Computed values

Ge3As2Te6 (#160) by HSE06 with spin–orbit coupling => undoped conductivity over relaxation time (a, 300 K) 24 ×10¹⁸ per Ω m s, undoped conductivity over relaxation time (a, 600 K) 30 ×10¹⁸ per Ω m s, undoped conductivity over relaxation time (a, 900 K) 36 ×10¹⁸ per Ω m s